Simulation summary

tetragonal BiGa2P (space group P-4m2, no. 115) by r2SCAN (remark: doubtful: two programs disagree under PBEsol) => lattice thermal conductivity perpendicular to the c axis at 300 K 13.83 W/(m K)
Sc3Sn (space group P63/mmc) by r2SCAN+rVV10 => electronic DOS in a window of about ±0.2 eV centered on the Fermi energy 1.640 states/eV per atom
monoclinic O6Sr2TiZr (space group C2/m, no. 12), +1.6% biaxial strain in the (001) plane, other dimensions held by HSE06 => computed band-gap energy 4.05 eV
orthorhombic MoSi4TiV2 (space group Pmm2, no. 25) by AM05 => atomic volume 13.6 Å3/atom
tetragonal calcium fluoroberyllate (CaBeF4) (space group I41/a, no. 88) by PBE0 => computed band-gap energy 11.13 eV
B2 RuZr (space group Pm-3m, no. 221) by r2SCAN+D3(BJ) => electronic DOS in a window of about ±0.4 eV centered on the Fermi energy 0.314 states/eV per atom
orthorhombic Cu3O5Sr2 (space group Cmmm, no. 65) by PBEsol+DMFT => computed band-gap energy 0.00 eV
rhombohedral AgFeNi2 (space group R-3m, no. 166) by r2SCAN (remark: without LO-TO splitting) => highest optical phonon frequency at Γ 296 1/cm
orthorhombic GeHfMo (space group Pnma, no. 62), +1.5% uniaxial strain along [010], other dimensions held by PBEsol (remark: without LO-TO splitting) => highest optical phonon frequency at Γ 304 1/cm
triclinic Cd2S5SeZn4 (space group P1, no. 1) by PET-MAD-S 1.6 (machine-learned potential) => aggregate shear-wave velocity V_S 2.377 km s⁻¹, Θ_D (elastic) 283.8 K
K2CdSnS4 (space group I-42m) by r2SCAN (remark: without LO-TO splitting) => highest optical phonon frequency at Γ 355 1/cm
tetragonal CdFe2Y3 (space group P4/mmm, no. 123) by PET-OMat-S (machine-learned potential) => lowest zone-centre optic mode frequency (negative when imaginary) 52.89 1/cm
tetragonal Al2CdW (space group I4/mmm, no. 139) by vdW-DF3-opt2 => electronic DOS in a window of about ±0.4 eV centered on the Fermi energy 0.211 states/eV per atom
rhombohedral AsCaLaTe (space group R3m, no. 160) by MVS => hole effective mass (harmonic mean over directions) 0.654 m_e
rhombohedral AlBrFI (space group R3m, no. 160) by r2SCAN+D3(BJ) (remark: without LO-TO splitting) => highest optical phonon frequency at Γ 375 1/cm
trigonal C4HfSi2W (space group P3m1, no. 156) by HSE06 => lowest zone-centre optic mode frequency (negative when imaginary) 55.04 1/cm
hexagonal Ir3Ni (space group P-6m2, no. 187) by PBEsol => computed band-gap energy 0.00 eV
Ag9Pt (space group P4/mmm) by HSE06 => ΔE_f 0.00 eV/atom
cubic AlMnNi2 (space group Fm-3m, no. 225) by r2SCAN => lowest zone-centre optic mode frequency (negative when imaginary) 194.7 1/cm
trigonal GeSn (space group P-3m1, no. 164), +1.6% biaxial strain in the (0001) plane by HSE06 => computed band-gap energy 0.00 eV
MoCr7 (space group I4/mmm), +2% biaxial strain in the (001) plane, other dimensions held by r2SCAN => electronic DOS in a window of about ±0.2 eV centered on the Fermi energy 0.636 states/eV per atom, E_strain 18.75 meV/atom, average in-plane normal stress (+ tensile, − compressive) 12.04 GPa
tetragonal Al2AsInP2 (space group I-4m2, no. 119), -2.4% uniaxial strain along [110] by r2SCAN => mean transverse normal strain 0.831 %
tetragonal FK2O3Sb (space group I4mm, no. 107) by DSH => computed lowest direct band-gap energy E_dir 5.587 eV
tetragonal Ge2LaPdZn (space group I-4m2, no. 119) by SevenNet-l3i5 (machine-learned potential) => atomic volume 19.7 Å3/atom